formula, symmetry, system, method, remark, result, lab value
4H-SiC, P63mc, "Be on Si's site, on the 2b site with 4 C neighbours at a mean 1.89 Å", r2SCAN with HSE06 band edges + a polaron self-interaction correction, a lower state may be missing; may be too deep; the host's gap may be too narrow, charge-state transition level (-/2-) referenced to the VBM 1.24 eV; charge-state transition level (-/2-) under the CBM 1.90 eV, "SiC (phase not stated): defect level above the valence band = 0.42 eV (for Be, Hall mobility, acceptor, one of two levels of double acceptor, simplified analysis, Hall measurements)"
gallium nitride (GaN), -, "V_N-Hᵢ pair, charge 0, Cs symmetry, atom: the defect's H, with 2 Ga as neighbours", r2SCAN meta-GGA, -, bond angle θ(Ga-H-Ga) 172 deg, -